DFT results

Q: What does HSE06 give for the (100) facet of tetragonal BaRhIrSn2 in I-4m2, tetragonal (8.9 Å thick film)?
A: The N(E) within ~0.2 eV of EF is 0.365 states/eV per atom.

Q: What does PBEsol give for Cd on the Ga site in rhombohedral Nb2GaC in R-3m, rhombohedral (site fraction 1/7)?
A: The substitution energy is 0.62 eV.